Compound; Case; Method; Remark; U_eff (q = +2) [eV]
Si on C's site near the interface of nitrided SiO2 on the polar faces of 4H-SiC; 0.7 Å into the 4H-SiC from interface 1, the Si face, (0001), of 4H-SiC against nitrided SiO2, at a site bonded to 4 Si; TASK; "one site in one model; includes a wider rearrangement of the stack; its rebonding leaves an atom further out short of a bond; the same calculation in HSE06 missed its lab check"; 1.31